DFT results

We ran PBEsol ΔSCF on r2SCAN+rVV10 geometries on a surface O atom (bonded to Si, and to W of the adsorbate; 0.5 Å below the adsorbate-free surface's top heavy atom) beside reacted WF6 (split into F5W (on O) and F (on Si)) on amorphous SiO2 with 4.1 OH per nm² (coverage 0.69 per nm²) (remark: its lab check passed, but had no case like this; one small patch, and a learned potential made the glass; the surface is metastable, as it has a lower form; other products may be lower) and found that its O 1s XPS binding energy referred to the vacuum level of the surface before adsorption and calibrated to a single measured peak is 538.66 eV and its XPS chemical shift of O 1s from the substrate component is 0.50 eV.